crystal & symmetry & theory & proportion of the equilibrium crystal habit covered by {100} faces [%] \\
\hline
Er$_4$RuHg & F$\bar{4}$3m, cubic & r²SCAN+rVV10 & 6.3 \\